Computed values

[PBEsol+D3(BJ)] ordered In0.5Ga0.5Te0.25S0.75 in R3m (remark: doubtful: it includes the strain energy of another functional's geometry): energy of mixing from InGaS2 and InGaTe2 in the R3m structure = 60.42 meV/atom
[GGA-PBEsol] GaSc3O6 in R3: energy of mixing from Sc2O3 and Ga2O3 in the R-3c structure = 24.25 meV/atom
[LAK] SnZrSe4 in P-3m1, Bi on the Sn site (Bi_{Sn}), 1 of 4 replaced (remark: doubtful: it includes the strain energy of another functional's geometry): substitution energy = 1.2 eV
[rev-vdW-DF2] ZnAs in Pbca, (001) surface, 7.6 Å film: electron affinity = 4.1 eV
[GGA-PBE] In3P2As (100) in Imm2, 8.4 Å thick layer: electron affinity = 3.7 eV
[MACE-MPA-0 (machine-learned potential)] ordered In0.8Ga0.2As0.4Sb0.6 in Cm, neutral Ga-on-Sb antisite (Ga_{Sb}) (site 3 of 3), 30-site supercell, all Δμ = 0 relative to the elemental phases: formation energy = 0.7 eV
[r2SCAN+D3(BJ)] ordered InTe0.5Se0.5 in Cm, 2D sheet, layer number N = 1: cleavage energy = 0.2 J/m2
[rev-vdW-DF2] epsilon-molybdic anhydride, Nb on the Mo site (Nb_{Mo}), 1 of 8 replaced: net spin moment of the cell = 1 μB, largest spin moment on one atom = 0.427 μB
[r²SCAN] WSSe in R3m, sheet, 2 layers: hole mass (harmonic mean over directions) = 1.067 m_e
[WC] BiNb (110) in I4_1md, 5.5 Å thick layer: work function = 4.4 eV
[PET-OMat-S+D3(BJ) (machine-learned potential)] InAlGaN3 (11-20) in P3m1, 7.6 Å thick layer: surface energy = 2.2 J/m2
[GGA-PBE] R8 germanium, B on a lattice site (B_{Ge}) (site 2 of 2), 1 of 32 replaced (remark: doubtful: it includes the strain energy of another functional's geometry): substitution energy = 1.2 eV
[GGA-PBE] ordered ZnSn0.5Ge0.5O3 in R3: mean electron effective mass = 0.19 m_e
[RPBE] wurtzite MgSe in P63mc, neutral Cu interstitial, 36-atom cell (remark: doubtful: the moment doesn't fit the electron count, so bands are partly filled on this k-mesh): net spin moment of the cell = 0.751 μB, largest spin moment on one atom = 0.095 μB
[GGA-PBEsol] PdSeS (010) in Pca2_1, 11.7 Å thick layer: ionization energy = 4.5 eV
[HSE06@PBE] ordered Sn0.5Si0.5O2 (010) in Cmmm, 6.4 Å thick layer: ionization energy = 8.8 eV